[HSE06 hybrid DFT] Si on In's site with added H near the interface of amorphous HfO2 on amorphous In3GaZn2O8, 3.3 Å into the amorphous In3GaZn2O8 from interface 1 (remark: one site in one model; shallow levels aren't counted): stable charge state q for any EF in the a-In3GaZn2O8 gap = 2 e
[DD-PBE0 on HSE06 geometries] monoclinic hafnium oxide, vacancy–Al defect pair (VO–AlHf), charge 0, spin 1/2, on the O site with 3 Hf at a mean 2.08 Å, about C1 symmetry, nucleus: O with 1 Al at 1.91 Å and 2 Hf at 2.03 to 2.05 Å, 3.69 Å from the atom with the most spin: a_iso(¹⁷O) = -15.4 MHz, ¹⁷O dipolar hyperfine coupling T (A∥ = a_iso + 2T) = -2.66 MHz, electric quadrupole interaction constant eQV_zz/h of O-17 = 0.64 MHz, spin-up minus spin-down electron count in the atom's Voronoi cell = 0.041 electrons
[RPBE on r2SCAN+rVV10 geometries] a shorted capacitor of polar (Pca21) Hf0.5Zr0.5O2 (111) between Ru(0001) electrodes, 6 cation planes thick, ordered alloy, hcp Ru strained to fit the film, abrupt single-domain model, polarization counted from cubic fluorite, polarized from bottom to top, with one added H atom just above cation plane 1 from the bottom (by its place in the cubic fluorite), one per 45 Å², neutral cell (remark: not checked against measurements): formation energy of the added H (relative to H2 at 0 K, uncorrected) = 0.72 eV
[B3LYP-D4/C-PCM] the first transition state in the aqueous cleavage of the Si-N bond of Si(NHSiH3)(OH)2-NHSiH3 (a cluster model of silicon nitride) by H3PO4, 3 further explicit waters, etchant at 1 mol/L, associative path; at this point: Si-O forms: Si–N distance to the leaving group = 1.868 Å, imaginary frequency magnitude = 39 1/cm, r(Si–O, forming) = 2.723 Å, angle of the bond being formed to the leaving-group bond = 178 deg
[HSE06 hybrid DFT] H interstitial in a stack of amorphous SiO2 between two TaN(001) electrodes with 4.0 more O per nm², 8.2 Å from the electrode's outer plane at interface 1, in the amorphous SiO2, 8.0×10¹³ per cm² (remark: one site in one model; includes a wider rearrangement of the stack; only one void was searched; not checked against measurements): formation energy at the metal gate Fermi level, chemical potential from H2 molecules = -1.47 eV
[DFT (PBEsol)] Si-doped tetragonal Hf0.5Zr0.5O2 (P42/nmc) with 6.25% of the cation sites substituted, clamped to the polar phase's (111) plane at -1% biaxial strain, in its own lowest orientation, one quasi-random Hf15Zr15Si2O64 cell (remark: not checked against measurements; the tetragonal cell is distorted, and is tetragonal only on average): pseudocubic short-axis length = 5.053 Å, intermediate axis length of the pseudocubic unit cell = 5.076 Å, longest edge of the pseudocubic cell = 5.205 Å
[DD-RSH-CAM] zinc-blende gallium arsenide, B substituting for As (BAs) (remark: spin-orbit coupling matters here, and is left out; may be too deep): (−/2−) level relative to the valence band maximum = 0.49 eV, (−/2−) level's depth below the conduction band minimum = 1.08 eV [measured: GaAs (F-43m): defect level above the valence band 78 meV (for B, double acceptor, first level, B on As site)]
[ωB97M-V//ωB97X-D3(BJ)] gaseous PH2(SH), name: (sulfanyl)phosphine: energy of the optimised cation relative to the vertically ionised molecule = -0.81 eV
[HSE06 on r2SCAN geometries] InGaZnO4 (amorphous), O atom (neighbours Ga at 1.87 Å (which has 4 O), Zn at 1.97 Å (4 O), Zn at 2.18 Å (3 O), In at 2.18 Å (4 O); 2.68 Å from the defect) at an O vacancy holding one H (charge 0; as H on metal; the missing O was bonded to 1 In and 3 Zn; nearest metals Zn at 1.7 Å, Zn at 1.9 Å, Zn at 2.6 Å, In at 2.7 Å and Ga at 3.2 Å) (remark: not checked against measurements; a learned potential made the glass; this form is never the stable one in HSE06): isotropic ¹⁷O hyperfine constant a_iso = -72.9 MHz, principal ¹⁷O HFCC (smallest in magnitude) = -61.1 MHz, intermediate-magnitude principal component of the oxygen-17 hyperfine interaction = -61.2 MHz, largest-magnitude ¹⁷O A-tensor principal component = -96.2 MHz
[PBE0-D3(BJ)//ωB97X-D3(BJ)] gas-phase dissociative ionization e⁻ + AgCl(CNMe) → Ag(CNMe)⁺ + Cl + 2 e⁻, CNMe: methyl isocyanide (remark: not checked against measurements): Eth (thermochemical, 0 K) = 9.98 eV
[HSE06 hybrid DFT] IrCuAl2 [Cmme], r2SCAN structure, axes a < c < b: Sharvin conductance per unit area through the (111) plane = 0.0834 ×10¹⁵ S/m²
[RPBE at r2SCAN's lattice] zircon-type hafnium silicate, H–Si defect pair (H_i–Si_Hf), charge -1, C1 symmetry, local vibrational mode: the 3rd highest of 4, mostly of atoms other than the defect's H and Si, in a phonon gap (remark: its lab check passed, but had no case like this): mode frequency (harmonic) = 832 1/cm
[binary-encounter-Bethe (BEB) theory on Hartree-Fock orbitals with an ωB97M-V threshold] gaseous tBuCHO, name: 2,2-dimethylpropanal: total electron ionization (EI) cross-section maximum = 13.4 Å²
[ωB97M-V/C-PCM//B3LYP-D4] HF-promoted aqueous Si–Br hydrolysis in SiH(SiH3)2–Br (a model cluster for Si after halogen etching), 3 further explicit waters, etchant at 1 mol/L, associative path (remark: this method missed its lab check; the change with temperature is unreliable; rough, as its top isn't a saddle): lg(k/s⁻¹) per bond from Eyring theory at 80 °C and c(etchant) = 1 mol/L = 6.6
[ωB97M-V//ωB97X-D3(BJ)] gaseous Si(OMe)2(OEt), name: ethoxodimethoxosilicon: Si(3p) character of the hole left by vertical ionisation = 30 %, O(2p) character of the hole left by vertical ionisation = 29 %, Si(3s) character of the hole left by vertical ionisation = 27 %, residual weight of the vertically ionized orbital after projecting out the occupied free-atom shells = 6 %, r_rms of the orbital vacated on vertical ionisation = 1.7 Å
[DFT (PBEsol)] HfO2 in the tetragonal P42/nmc structure with In replacing 6.25% of the cations, charge-balanced by vacancies on 1.56% of the O sites, stress-free, one quasi-random Hf30In2O63 cell (remark: not checked against measurements; the tetragonal cell is distorted, and is tetragonal only on average): orientationally averaged ε∞ = 5.11
[rev-vdW-DF2] WBr2 adspecies on the Si termination of tetragonal WSi2(112): nearest surface Si distance from adsorbate W = 2.48 Å, minimum W-W bond length between adsorbate and surface = 3.20 Å, nearest surface Si distance from adsorbate Br = 2.40 Å, max. W-Br bond length (adsorbate) = 2.76 Å
[r2SCAN+rVV10] bare Rh(111), surface Rh atom (bonded to 9 Rh, and to O of the adsorbate; 0.1 Å above the adsorbate-free surface's top heavy atom) beside reacted HCOOH (split into CHO2 (on Rh) and H (on Rh)), coverage 1.01 per nm² (remark: other products may be lower): d_min(Rh–Rh) = 2.65 Å, longest Rh–Rh bond length = 2.74 Å, distance from surface Rh to the bonded O atom of the adsorbate = 2.13 Å
[r2SCAN+rVV10] acetylacetone (enol) adsorbed on bare bixbyite In2O3(111), coverage 0.56 per nm², reacted: split into C5H7O2 (on In) and H (on O), 1 O-H bond opened (remark: other products may be lower): ΔE_ads, reactive, from the gas phase (exothermic < 0) = -2.73 eV
[scalar-relativistic Hartree-Fock] an isolated pair of neutral Si and I atoms, lowest electronic state found, classical scattering by the repulsive part of the potential, by centre-of-mass energy (remark: not checked against measurements): transport cross-section σtr at E = 100 eV = 4.46 Å², transport cross-section σtr at E = 300 eV = 2.55 Å², transport cross-section σtr at E = 1000 eV = 1.29 Å², transport cross-section σtr at E = 3000 eV = 0.606 Å²
[B2GP-PLYP-D3(BJ)//ωB97X-D3(BJ)] dissociation of an isolated TiClBr molecule into TiCl and Br⁻ upon capture of a free electron (remark: not checked against measurements): Eth (thermochemical, 0 K) = 1.20 eV
[B2GP-PLYP-D3(BJ)//ωB97X-D3(BJ)] the gas-phase ion-pair formation e⁻ + GaHF2 → GaHF⁺ + F⁻ + e⁻ (remark: not checked against measurements): Eth (thermochemical, 0 K) = 10.01 eV
[PBEsol on HSE06 geometries] SiO2 on (110)-oriented Si, Si vacancy (charge +1; spin moment 1 μB; 1.0 Å into the Si from the interface; nearest its centre are O at 1.6 Å, O at 1.7 Å and Si at 1.8 Å) in a stack (remark: atoms' shifts narrowly missed their lab check; one small model of the interface; atoms move off their sites): defect-induced initial-state O 1s core-level shift for one atom 3.3 Å from the defect center = 0.36 eV, defect-induced initial-state Si 2p core-level shift for one atom 3.4 Å from the defect center = 0.60 eV, defect-induced initial-state O 1s core-level shift for one atom 3.6 Å from the defect center = 0.59 eV, defect-induced initial-state Si 2p core-level shift for one atom 3.6 Å from the defect center = 0.51 eV, defect-induced initial-state O 1s core-level shift for one atom 3.7 Å from the defect center = 0.59 eV, defect-induced initial-state Si 2p binding-energy shift averaged over 2 atoms 3.8 Å from the defect center = 0.23 eV
[rev-vdW-DF2] reaction Ta(CH3)* + H* → Ta* + CH4* on N-terminated ε-TaN(10-11) (remark: this method missed its lab check; the saddle is only one stage's, and another may be higher; DFT didn't follow the whole path): barrier height from the separately adsorbed reactants = 1.55 eV